Calculated properties

crystal, space group, system, method, calculated band gap [eV]
Rb₄ZrSe₄, No. 215, +2% isotropic strain within the (110) plane, HSE06@PBE, 3.51